crystal, system, theory, remark, shortest Si-Si bond distance [Å], longest Si–Si bond length [Å], Si–S bond length to the adsorbate [Å]
unpassivated Si(111) surface in the 2×2 adatom–rest-atom structure, "surface Si atom (bonded to 3 Si, and to S of the adsorbate; 0.2 Å above the adsorbate-free surface's top heavy atom) beside reacted EtSH (split into C2H5S (on Si) and H (on Si)), coverage 0.65 per nm²", r²SCAN+rVV10, the real surface's full reconstruction is left out; other products may be lower, 2.45, 2.48, 2.13